Simulation summary

compound	symmetry	system	theory	remark	result	experiment
Sc4FeCo3	Fmmm, orthorhombic	-	DFT-r2SCAN	-	lattice constant a 6.201 Å; lattice constant b 6.204 Å; lattice constant c 12.40 Å; density 5.743 g/cm³; mean distance to the nearest neighbour 2.681 Å; mean distance from Sc to its 8 nearest neighbours 2.685 Å	-
CoPt2Pd	P4/mmm, tetragonal	-	DFT-r2SCAN	-	density of states within about 0.4 eV of the Fermi level 0.920 states/eV per atom; spin polarisation near the Fermi level -38.44 %; largest spin moment on one atom 2.243 μB	-
CuInSn	F-43m	(110) surface, 4.5 Å film	GAM	doubtful	density of states within about 0.2 eV of the Fermi level 0.332 states/eV per atom	-
KRhSe2	R3m, rhombohedral	-	DFT-PBEsol	-	shear modulus (Hill average) 29.26 GPa; Young's modulus (Hill average) 75.12 GPa; elastic constant C11 115.5 GPa; elastic constant C12 44.96 GPa	-
HfSn2S3Se3	R3, rhombohedral	free-standing 2D crystal, 2 layers thick	HSE06+D3	-	computed smallest direct gap 1.594 eV	-
K2CuO2	I4/mmm, tetragonal	-	DFT-r2SCAN	-	lattice constant a 3.887 Å; lattice constant c 12.94 Å; density 2.952 g/cm³; mean distance to the nearest neighbour 2.114 Å; shortest distance between two atoms 1.721 Å	-
Si3GeC4	Amm2, orthorhombic	-	PET-OMat-S (machine-learned potential)	-	bulk modulus 184 GPa	-
CsRbAgP	Ama2, orthorhombic	-	DFT-PBEsol	doubtful	mean electronic relative permittivity 6.855; long-wavelength refractive index (mean over directions) 2.618	-
Hg2Al3GaSe4Te4	C2, monoclinic	-	DFT-HSE06	-	computed band gap 1.63 eV	-
Y8TeSeS8	P-1, triclinic	-	BEEF-vdW	doubtful: it includes the strain energy of another functional's geometry	energy of mixing from Y4SeS4 and Y4TeS4 in the C2/m structure 3.775 meV/atom	-
Ag5BiTe6	C2/m, monoclinic	neutral Te antisite on the Ag site (Te_Ag) (site 1 of 3), 36-site supercell, all Δμ = 0 relative to the elemental phases	DFT-r2SCAN	-	formation energy 0.18 eV	-
Si5C7	Pm, monoclinic	substitutional Al impurity at the Si site (Al_Si) (site 5 of 5), on 1 of 20 sublattice sites	DFT-r2SCAN	doubtful	substitution energy 1.17 eV	-
Sc2AlNbO7	Cm, monoclinic	-	r2SCAN+rVV10	-	electron effective mass 2.02 electron masses	-
SiGe(0 1 0) surface	P21/m, monoclinic	H-terminated 3.9 Å slab	DFT (LDA)	-	ionization energy 5.10 eV	-
anatase (titania)	-	(1 0 1) slab, slab thickness = 14.0 Å	DFT (LDA)	doubtful: it includes the strain energy of another functional's geometry	surface energy 0.78 J/m²	TiO2 (anatase, I41/amd): mean surface energy 0.7 J/m²
Ba3SrSeTe3	Amm2, orthorhombic	-	DFT-r2SCAN	-	transverse speed of sound in a polycrystal 2.012 km/s; elastic Debye temperature 193.4 K	-